DFT results

Calculations on C3Si in #115 (+4.5% equibiaxial strain in (001)) with DFT (LDA) (remark: without LO-TO splitting) yield a highest zone-center phonon frequency of 1008 cm-1.

Calculations on ZrGeSi2O8 in P1 with DFT-PBEsol (remark: doubtful) yield a hole mass (harmonic mean over directions) of 7.847 m_e.

With vdW-DF-C09, we obtain for Ba2SO in P4/mmm a formation energy of -2.47 eV/atom.

With DFT-PBEsol, we obtain for an isolated sheet of CuO2Sn (-0.8% uniaxial strain along the shortest lattice vector) a mean distance to the nearest neighbour of 1.997 Å, a height between the outermost atoms of 1.533 Å, a shortest distance from O to its first shell of neighbours of 1.914 Å, a longest distance from O to its first shell of neighbours of 1.932 Å and a transverse strain in the plane of 0.387 %.

With DFT-PBE, we obtain for Au2InSnSb2 in R3m (+1.5% uniaxial strain along [0001]) a mean transverse strain of -0.699 %.

Calculations on CuSe2Tl in #122 ((110) in-plane biaxial strain of -2.25%, no out-of-plane cell relaxation) with DFT (LDA) yield an energy relative to the unstrained cell of 12.14 meV/atom and a mean in-plane stress, positive in tension of -3.615 GPa.

With DFT-PBEsol, we obtain for Ge4Ni2PtRu in #6 (+0.75% equibiaxial strain in (010)) a density of states within about 0.2 eV of the Fermi level of 0.319 states/eV per atom.

In experiments on unstrained SiO2 (quartz, P3121), the band gap is 9.0 eV (approximate). With DFT-PBEsol, we obtain for SiO2 in P6422 (-2.4% biaxial strain in the (11-20) plane) a theoretical band gap of 5.59 eV.

Calculations on Mo4S3Se4Te in #8 (uniaxial strain ∥ [010]: -0.8%) with r2SCAN+D3(BJ) (remark: doubtful) yield a mean electron effective mass of 0.70 m_e.

Calculations on WC-type HfS in P-6m2 with SevenNet-0 (machine-learned potential) yield a lowest optical phonon at the zone centre (negative if imaginary) of 183.3 cm⁻¹.

With PBE+D3(BJ), we obtain for Pt2SSe3 in P-3m1 (P-3m1 order with 12% unlike pairs) a density of 9.555 g/cm³, a mean distance to the nearest neighbour of 2.494 Å, a lattice constant a of 3.722 Å and a lattice constant c of 19.10 Å.

Calculations on GeN4Si2 in #74 (uniaxial strain ∥ [100]: +1.2%) with DFT-PBEsol yield a longest distance from Si to its first shell of neighbours of 1.926 Å and a mean transverse strain of -0.206 %.

With optB88-vdW, we obtain for Ba2O6TiZr in #123 (-2.25% equibiaxial strain in (001)) (remark: doubtful) a hole mass (harmonic mean over directions) of 1.250 m_e.

With DFT-PBE, we obtain for Al2Ta in #191 a density of states within about 0.2 eV of the Fermi level of 0.649 states/eV per atom and a mean Fermi velocity of 4.102 10⁵ m/s.

Calculations on As4Ca4GaLi in #8 with rSCAN (remark: doubtful: it includes the strain energy of another functional's geometry) yield a formation energy of -1.17 eV/atom.

With DFT-PBEsol, we obtain for AlAs6Ga4In in #8 (+2.4% equibiaxial strain in (001)) (remark: without LO-TO splitting) a highest zone-center phonon frequency of 339 cm-1.